Within HISS, a neutral In vacancy defect (10-fold site) in Au3In4 (C2/m) (supercell of 28 atoms) is found to have an average DOS within approximately ±0.4 eV of the Fermi level of 0.310 states/eV per atom.

A neutral Ni vacancy defect in Fe5Pt2Ni (Pbam) (supercell of 32 atoms) was studied in DFT-r2SCAN, where its average DOS within approximately ±0.4 eV of the Fermi level equals 0.684 states/eV per atom, its spin polarization near E_F equals -63.04 %, its net μ_spin per cell equals 65.25 μ_B and its largest local magnetic moment (spin contribution) equals 3.141 μ_B.

Sr3ZrFe2O9 (P-3m1) was studied in DFT (LDA), where its average DOS within approximately ±0.4 eV of the Fermi level equals 0.296 states/eV per atom, its spin polarization near E_F equals -18.87 % and its largest local magnetic moment (spin contribution) equals 2.557 μ_B.

Within HSE06+D3(BJ), Y substituting for Hf in HfZr3STe7 (P3m1) (1 in 4) is found to have an average DOS within approximately ±0.4 eV of the Fermi level of 0.157 states/eV per atom.

A neutral Ni vacancy defect in ScNi4Ga (F-43m) (supercell of 24 atoms) was studied in SCAN, where its average DOS within approximately ±0.4 eV of the Fermi level equals 0.768 states/eV per atom.

Within DFT-PBEsol, Ir4CoRu4 (Imm2) is found to have an average DOS within approximately ±0.4 eV of the Fermi level of 0.973 states/eV per atom and a ΔH_mix relative to Ir4Co5 (I4/mmm) and Ir4Ru5 (I4/mmm) of 10.67 meV atom⁻¹.

Within DFT-PBEsol, Au8Ag3Ga2 (Cmmm) is found to have an average DOS within approximately ±0.4 eV of the Fermi level of 0.295 states/eV per atom.

A Sc dopant on a Lu site in LuPt2Si2 (P4/nmm) (site fraction 1/8) was studied in N12, where its average DOS within approximately ±0.4 eV of the Fermi level equals 0.448 states/eV per atom.

An Au dopant on a Rh site in Y2Ir3Rh (R-3m) (site fraction 1/4) was studied in DFT (LDA), where its average DOS within approximately ±0.4 eV of the Fermi level equals 0.735 states/eV per atom.

Within HSEsol+SOC, a Sc dopant on a Nb site (site 2 of 2) in α-Nb2C (Pnma) (site fraction 1/16) is found to have an average DOS within approximately ±0.4 eV of the Fermi level of 0.350 states/eV per atom.

Within DFT-PBEsol, a neutral Fe vacancy defect (next to 4 Fe and 4 Mn) in MnFe2Al (F-43m) (supercell of 32 atoms) (remark: doubtful) is found to have an average DOS within approximately ±0.4 eV of the Fermi level of 0.931 states/eV per atom, a spin polarization near E_F of 4.79 %, a net μ_spin per cell of 11.52 μ_B and a largest local magnetic moment (spin contribution) of 2.390 μ_B.

Within r2SCAN+rVV10, Ni substituting for Al in TaCo2Al (Fm-3m) (1 in 8) (remark: doubtful) is found to have an average DOS within approximately ±0.4 eV of the Fermi level of 0.352 states/eV per atom, a spin polarization near E_F of 67.70 %, a net μ_spin per cell of 13 μ_B and a largest local magnetic moment (spin contribution) of 1.068 μ_B.

Within DFT (LDA), a neutral Mo-on-Al antisite in WMo2Al (Fm-3m) (32-atom cell) is found to have an average DOS within approximately ±0.4 eV of the Fermi level of 0.864 states/eV per atom.

SrMg6Au4 (P-6m2) was studied in DFT-HSE06, where its average DOS within approximately ±0.4 eV of the Fermi level equals 0.383 states/eV per atom.

Within DFT-PBEsol, a neutral Pt antisite on the Al site (5-fold site) in SrPtAl6 (P4/mmm) (supercell of 32 atoms) is found to have an average DOS within approximately ±0.4 eV of the Fermi level of 0.327 states/eV per atom.

Pb substituting for Sn (4-fold site) in La2Rh4GaSn3 (C222) (1 in 9) was studied in r2SCAN+SOC, where its average DOS within approximately ±0.4 eV of the Fermi level equals 0.660 states/eV per atom.